Crystal; Space group; System; Method; Remark; Result
Pd2 Si2 Ta1 Ti1; Amm2; -; PBEsol; -; Debye temperature ΘD from the average sound velocity 276.2 K
Ga1 O1; Imm2; -; PBEsol; without LO-TO splitting; top zone-centre optical mode 620 cm⁻¹
Al2 Mo3 Ta1 Ti2; C2; -; N12; -; atomic volume 16 Å³/atom
TiCo2ZnGe2; P-3m1; on the lattice of ScCo2ZnGe2; TPSS; -; computed bandgap energy 0.0 eV